Computed values

HfZrN [P2/m]
functional: SG4
density of states within about 0.4 eV of the Fermi energy: 0.708 states/eV per atom

NbSe2 [P63mc]
functional: rev-vdW-DF2
density of states within about 0.4 eV of the Fermi energy: 0.541 states/eV per atom

ZrMoMgC [P6$_{3}$mc]
functional: AM05
density of states within about 0.4 eV of the Fermi energy: 0.717 states/eV per atom

Hf2ZnN [Cmcm]
functional: r2SCAN meta-GGA
density of states within about 0.4 eV of the Fermi energy: 0.362 states/eV per atom

InS [Fm-3m]
functional: DFT (PBEsol)
density of states within about 0.4 eV of the Fermi energy: 0.435 states/eV per atom

MgAuB4 [P6/mmm], 1 + 1 superlattice
functional: r2SCAN meta-GGA
density of states within about 0.4 eV of the Fermi energy: 0.255 states/eV per atom

Sc$_{4}$CuAuZnAl [R3m], 1 + 1 superlattice
functional: r2SCAN+SOC
density of states within about 0.4 eV of the Fermi energy: 0.702 states/eV per atom

ordered Zr$_{0.5}$Ti$_{0.5}$Si [Pmn2$_{1}$]
functional: rev-vdW-DF2
density of states within about 0.4 eV of the Fermi energy: 0.383 states/eV per atom

Mg2Y3Zn [P-3m1]
functional: HSE06 hybrid DFT
density of states within about 0.4 eV of the Fermi energy: 0.742 states/eV per atom

CoNiAu2Cu2In2 [Pmmm], 2 + 2 superlattice
functional: HSE06 hybrid DFT
remark: not the ground state
density of states within about 0.4 eV of the Fermi energy: 0.271 states/eV per atom
spin polarization around the Fermi energy: -6.80 %
largest local spin magnetic moment μ$_{spin}$: 2.027 Bohr magnetons

PtRhIn4 [Pmmn], 2 + 2 superlattice
functional: r2SCAN meta-GGA
remark: doubtful: the k-mesh, or the interpolation on it, may be too coarse
density of states within about 0.4 eV of the Fermi energy: 0.409 states/eV per atom

L12 TiIr$_{3}$ [Pm$\bar{3}$m]
functional: DFT (PBEsol)
density of states within about 0.4 eV of the Fermi energy: 0.705 states/eV per atom

Ti$_{2}$Pt$_{2}$CuPdAu$_{2}$ [P$\bar{4}$m2], 2 + 2 superlattice
functional: DFT-LDA
density of states within about 0.4 eV of the Fermi energy: 0.641 states/eV per atom

LuLa$_{3}$O [Pm$\bar{3}$m]
functional: r2SCAN meta-GGA
density of states within about 0.4 eV of the Fermi energy: 0.872 states/eV per atom

Hf$_{4}$V [C2/m]
functional: BEEF-vdW
density of states within about 0.4 eV of the Fermi energy: 1.117 states/eV per atom
spin polarization around the Fermi energy: -13.92 %
largest local spin magnetic moment μ$_{spin}$: 1.485 Bohr magnetons

Zr$_{2}$WAu [P4/mmm]
functional: TPSS
density of states within about 0.4 eV of the Fermi energy: 0.817 states/eV per atom

Hg$_{4}$SrAs$_{2}$ [R$\bar{3}$m]
functional: HSE06 hybrid DFT
density of states within about 0.4 eV of the Fermi energy: 0.276 states/eV per atom

ordered Ta$_{0.5}$Nb$_{0.5}$Pd$_{3}$ [P2$_{1}$/m], 2 + 2 superlattice
functional: DFT (PBEsol)
density of states within about 0.4 eV of the Fermi energy: 0.554 states/eV per atom

Co$_{2}$Cu [I4/mmm]
functional: WC
density of states within about 0.4 eV of the Fermi energy: 1.017 states/eV per atom
spin polarization around the Fermi energy: -55.60 %
largest local spin magnetic moment μ$_{spin}$: 1.542 Bohr magnetons
E$_{MCA}$ (positive: easy axis, negative: easy plane): -0.052 meV/atom
K$_{u}$: -0.763 MJ/m³
orbital magnetic moment of the most magnetic element: 0.074 Bohr magnetons

CoSn$_{2}$ [I4/mcm]
functional: WC
density of states within about 0.4 eV of the Fermi energy: 0.578 states/eV per atom

ZrTiGe [P4/nmm]
functional: rSCAN
density of states within about 0.4 eV of the Fermi energy: 0.784 states/eV per atom

D019 MoIr$_{3}$
functional: TM
density of states within about 0.4 eV of the Fermi energy: 0.646 states/eV per atom

TiS$_{2}$ [P6$_{3}$/mmc]
functional: rev-vdW-DF2
density of states within about 0.4 eV of the Fermi energy: 0.490 states/eV per atom

MgCd$_{2}$Ga [Cmcm]
functional: DFT (PBEsol)
density of states within about 0.4 eV of the Fermi energy: 0.325 states/eV per atom

ZrVPt$_{4}$Ga$_{2}$ [P$\bar{6}$m2], 1 + 1 superlattice
functional: HSE06 hybrid DFT
density of states within about 0.4 eV of the Fermi energy: 0.292 states/eV per atom

ThSi2-type USi$_{2}$
functional: DFT (PBEsol)
density of states within about 0.4 eV of the Fermi energy: 2.007 states/eV per atom
Voigt–Reuss–Hill shear modulus: 79.99 GPa
modulus of elasticity (Hill average): 204.0 GPa
C$_{11}$: 212.3 GPa
C$_{12}$: 141.9 GPa
C$_{13}$: 98.41 GPa

NiB [Cmcm]
functional: r2SCAN meta-GGA
density of states within about 0.4 eV of the Fermi energy: 0.292 states/eV per atom
Voigt–Reuss–Hill shear modulus: 122.2 GPa
modulus of elasticity (Hill average): 319.6 GPa
polycrystalline Poisson's ratio ν (Hill average): 0.308
longitudinal wave velocity of the polycrystalline aggregate: 7.762 km/s
speed of sound (shear waves, polycrystal): 4.089 km/s

NaCl-type HgTe
functional: r2SCAN meta-GGA
density of states within about 0.4 eV of the Fermi energy: 0.526 states/eV per atom

TaRuGe [Pnma]
functional: r2SCAN+SOC
density of states within about 0.4 eV of the Fermi energy: 0.565 states/eV per atom

Cr$_{2}$P [Fm$\bar{3}$m]
functional: DFT-LDA
density of states within about 0.4 eV of the Fermi energy: 1.454 states/eV per atom
spin polarization around the Fermi energy: 15.80 %
largest local spin magnetic moment μ$_{spin}$: 1.134 Bohr magnetons

NbRuCoAl [F$\bar{4}$3m]
functional: r2SCAN meta-GGA
density of states within about 0.4 eV of the Fermi energy: 0.393 states/eV per atom
spin polarization around the Fermi energy: 92.01 %
largest local spin magnetic moment μ$_{spin}$: 1.194 Bohr magnetons

TiNbMoRu$_{4}$Ag [P4mm], 2 + 2 superlattice
functional: BLYP
density of states within about 0.4 eV of the Fermi energy: 0.643 states/eV per atom